We ran ωB97X-D3(BJ) on the MoO2(CH3O)Br + CH3OH → MoO2(CH3O)2 + HBr TS (protolysis, gas phase) (singlet pathway) and found that its imaginary frequency magnitude is 572 cm⁻¹ and its Hirshfeld partial charge summed over the first reactant's atoms is -0.06 e.
When the gas-phase dissociative ionization e⁻ + ScH(NEtMe)2 → Sc(NEtMe)2⁺ (rearranged) + H + 2 e⁻ is calculated with ωB97M-V//ωB97X-D3(BJ) (remark: not checked against measurements), the thermodynamic energy threshold E_thr at 0 K is 8.04 eV.
We ran LDA on perovskite BaTiO3:Nd,Al (6 Nd_Ba + 6 Al_Ti per 8 f.u.) (one quasi-random cell, stress-free, space group Ama2, pseudocubic axes a ≤ b ≤ c) (remark: the same calculation in r2SCAN+rVV10 missed its lab check) and found that its soft-mode frequency along the a axis is 175 cm⁻¹, its b-axis soft-mode frequency is 172 cm⁻¹, its frequency of the c-polarised soft phonon is 172 cm⁻¹, its ratio of the soft-mode dielectric strength to the ionic permittivity along a is 0.28, its Δε_soft/ε_ion along b is 0.19 and its c-axis soft-mode contribution normalized to the c-axis ionic dielectric constant is 0.19.
We ran HSE06 ΔSCF on r²SCAN+rVV10 geometries on a C atom (bonded to 3 H and C) of intact adsorbed EtNH2 on amorphous Al2O3 with 7.2 OH groups/nm² (θ = 0.90 nm⁻²) (remark: not checked against measurements; one small patch, and a learned potential made the glass; the surface is metastable, as it has a lower form) and found that its core-level C 1s binding-energy shift (relative to C bonded to 3 H and C in gaseous EtNH2) is 0.48 eV.
We ran ωB97M-V/SMD//B3LYP-D4 on HF2⁻-mediated Al–O bond scission in the Al2O3 model cluster AlCl2(H2O)-OAl(OH)2(H2O) in water (microsolvated by 3 extra waters, 1 mol/L etchant, metal binds the entering ligand first) (remark: this method missed its lab check; includes the metal's uptake of water; the metal may hold too few waters; forms with a further bridge, which can be much lower, were left out) and found that its Gibbs free energy of the reactant complex relative to the separated reactants at 25 °C is -35.3 kJ/mol, its G(TS1) − G(separated reactants) for Al–F bond formation with H transfer at 25 °C is -12.0 kJ/mol, its ΔG(INT1) at 25 °C relative to separated reactants (scissile bond intact, incoming non-water ligand coordinated to the metal) is -67.9 kJ/mol, its Gibbs energy change from the separated reactants to transition state 2 (formation of the Al–F bond accompanied by hydrogen transfer) at 25 °C is -34.0 kJ/mol, its ΔG of the second intermediate vs. separated reactants (bond intact, new ligand other than H2O on the metal, 25 °C) is -86.9 kJ/mol and its ΔG‡ for Al-O bond cleavage via TS3 measured from the separated reactants at 25 °C is -50.0 kJ/mol.
When an In atom (with a share of the trapped electrons; neighbours O at 2.12, 2.19, 2.24 and 2.45 Å; nearest metal Zn at 2.67 Å; 4.18 Å from the defect) at interstitial H (charge -1; as a hydroxyl; nearest metals Ga at 2.3 Å, In at 2.8 Å, In at 2.8 Å, In at 2.9 Å and Ga at 2.9 Å) in amorphous indium gallium zinc oxide with an atomic ratio of In:Ga:Zn = 2:3:1 is calculated with HSE06 ΔSCF on r²SCAN geometries (remark: not checked against measurements; a learned potential made the glass; metals trap two of the electrons, and in HSE06 such forms are almost never as stable as charge +1; includes a lasting rearrangement of the glass; without the cell's charged background, about 0.2 eV higher per unit of positive charge), the In 3d core-level shift (CLS) from the mean In binding energy in the pristine film is -0.04 eV.
When cadmium-doped c-BN (F-43m) (Cd on 3.12% of B sites, 2.7×10²¹ Cd atoms per cm³) (periodic charge-neutral doping, pristine r2SCAN lattice constants, SOC not included) is calculated with LAK on r²SCAN geometries (remark: not checked against measurements), the spin magnetic moment per dopant atom is 1 μB, the local magnetization on Cd is 0.15 μB and the local magnetic moment on the neighbors of Cd is 0.47 μB.
When a Ga atom (bonded to 4 O at 1.81 to 1.88 Å) in non-crystalline In-Ga oxide of metal composition In:Ga = 1:2 (defect-free quenched configuration #3) is calculated with LAK on r²SCAN geometries (remark: such values missed their lab check; a learned potential made the glass), the ⁷¹Ga quadrupolar coupling constant C_Q is 11.2 MHz.
When C on Si's site next to C on Si's site in 4H-SiC (P63mc) (4H polytype, charge +1, spin 1/2, on the quasi-cubic site of Si and the quasi-cubic site of Si, about C1 symmetry) is calculated with r²SCAN on HSE06 geometries, the sum of C atomic spin populations is 0.94 electrons and the sum of Si atomic spin populations is 0.06 electrons.
We ran rev-vdW-DF2 on the reaction CFO* → CF* + O* on Pt(111) (remark: not checked against measurements) and found that its reaction energy with each species adsorbed separately is 0.44 eV.
When the elementary step CH3CH(CH3)OH* → CH3CH(CH3)O* + H* on CH2CHCH2-covered Ru(0001) with 2.9 preadsorbed CH2CHCH2 per nm² (slab area 1.02 × 10⁻¹⁴ cm² per cell) is calculated with optB88-vdW//rev-vdW-DF2 (remark: the same calculation in rev-vdW-DF2 missed its lab check on clean surfaces' barriers; any barrier to entering the layer is left out), the apparent activation energy relative to the gas-phase reactant is -0.28 eV.
When the 11 O atoms (those within 4 Å of the defect) at interstitial H (charge -1; as H on metal; nearest metals Zn at 1.6 Å, Zn at 1.7 Å, In at 2.8 Å, Zn at 2.8 Å and Zn at 3.3 Å) in non-crystalline In-Zn oxide of metal composition In:Zn = 1:2 is calculated with r2SCAN (remark: not checked against measurements; a learned potential made the glass; usually not the lowest form at this charge; without the cell's charged background, about 0.2 eV higher per unit of positive charge), the site-averaged initial-state O 1s CLBE shift relative to the same sites without the defect is -0.15 eV.
When the band of the O-H stretch of weakly hydrogen-bonded OH bonded to Ga and In (one mode per cell) at the reacting site after the step O-H* + Si2Cl6 → O-Si(SiCl3)Cl2* + HCl (SiCl3 = trichlorosilyl) on amorphous InGaZnO4 with 6.9 OH per nm² (1.2 nm² cell) is calculated with PBEsol (remark: not checked against measurements; one small patch, and a learned potential made the glass; the product may have lower forms; rough, from few k-points), the per-cell infrared absorption intensity summed over x and y in the surface plane is 470 km/mol.
We ran RPBE//r²SCAN+rVV10 on the reaction F(g) → F(surface) on initially bare Pd(111), after adsorbing 11.4 F per nm² (0.79 nm² cell) (remark: r2SCAN+rVV10 missed its lab check; a rebuilt layer, which a real surface needn't reach; its electronic state is in doubt; r2SCAN+rVV10's magnetism here may be an artefact) and found that its mean reaction energy between zero coverage and this coverage is -2.64 eV.
We ran HSE06 on Er substituting for Bi in ferroelectric SrBi2Ta2O9 (remark: this charge state isn't settled) and found that its closest erbium–oxygen distance, charge state +4 is 2.21 Å and its off-center displacement of Er (charge state +4) is 1.01 Å.
When one H2O molecule in a-SnO2 (solute at rest in its lowest-energy site in one amorphous cell, centred 1.91 Å from the nearest atom of the solute-free host, minimum solute–host separation r(H–O) = 1.34 Å) is calculated with r²SCAN+rVV10 (remark: a learned potential made the glass; for the intact gas, which may also react with the glass), the highest harmonic frequency of the guest (host atoms fixed) is 3040 cm⁻¹, the 2nd highest guest harmonic frequency in the frozen-host approximation is 1910 cm⁻¹, the 3rd largest harmonic wavenumber of the guest species with the host immobilized is 1620 cm⁻¹, the 4th highest harmonic vibrational wavenumber of the guest in the rigid glass is 1260 cm⁻¹, the 5th highest harmonic vibrational wavenumber of the guest in the rigid glass is 1010 cm⁻¹ and the 6th highest harmonic vibrational wavenumber of the guest in the rigid glass is 890 cm⁻¹.